r2SCAN+rVV10 predicts that Y6RhBr10 (space group P-1) has an avg. Bader vol. (Y) of 16.2 Å3, an avg. Bader vol. (Rh) of 36.7 Å3 and an avg. Bader vol. (Br) of 38.4 Å3.